DFT (r2SCAN) run on La4 N7 Ni1 Ti2 [P42/mmc, No. 131] finished: G-modulus = 61 GPa, E-modulus = 159 GPa
DFT (r2SCAN) run on Mn3PtN antiperovskite finished: G-modulus = 86 GPa, E-modulus = 215 GPa